Computed values

## ordered In0.5Ga0.5ClBr (space group C2/m, monoclinic), biaxial ε∥ = +2%, (100) plane
rev-vdW-DF2 results
longest In–neighbour distance in the first coordination sphere: 3.776 Å
εzz (z normal to the (100) plane): -1.942 %

## AlAs2In2N (space group Imm2, orthorhombic)
DFT-r2SCAN results
longest In–neighbour distance in the first coordination sphere: 2.578 Å

## ordered InGa0.5Al0.5O3 (space group Cm, monoclinic), biaxial ε∥ = +2%, (001) plane
DFT-r2SCAN results
longest In–neighbour distance in the first coordination sphere: 2.282 Å
εzz (z normal to the (001) plane): -1.664 %

## Al2As2InSb (space group Imm2, orthorhombic), ε_[001] = -3%, uniaxial
DFT-r2SCAN results
longest In–neighbour distance in the first coordination sphere: 2.757 Å
average Poisson strain: 1.030 %

## ordered In0.8Ga0.2P (space group Imm2, orthorhombic), ε_[001] = -1.5%, uniaxial
DFT-PBEsol results
longest In–neighbour distance in the first coordination sphere: 2.544 Å
average Poisson strain: 0.533 %

## Al4GaInP6 (space group C222, orthorhombic), ε_[010] = -0.75%, uniaxial
DFT-PBEsol results
longest In–neighbour distance in the first coordination sphere: 2.513 Å
average Poisson strain: 0.255 %

## orthorhombic InS (space group Pnnm), at 3 GPa
DFT-PBEsol results
longest In–neighbour distance in the first coordination sphere: 2.732 Å
relative volume change: -7.997 %

## Au4CuIn2Sn (space group Pmm2)
DFT-r2SCAN results
longest In–neighbour distance in the first coordination sphere: 3.577 Å